Formula & Symmetry & Case & Theory & E$_{ads}$ of OOH (this calculation's functional) [eV] \\
\hline
Pd$_3$S$_4$(0001) slab & R$\bar{3}$m, no. 166 & slab: large & r2SCAN+rVV10 & 4.063 \\